Computed values

Compound, Symmetry, Case, Method, Result
monoclinic PbZn₃Se₂Te₂, "Pm, monoclinic", -, PBE, cell volume per atom 29 Å³ per atom
cubic K₂Te, "Fm-3m, cubic", -0.5% (110) biaxial strain, rSCAN, calculated minimum direct band gap 2.487 eV